Calculated properties

With MS2, we obtain for NbTaIn2O8 (P2, monoclinic) an enthalpy of mixing ΔH_mix from the P2/c end members InNbO4 and InTaO4 of -0.018 meV atom⁻¹.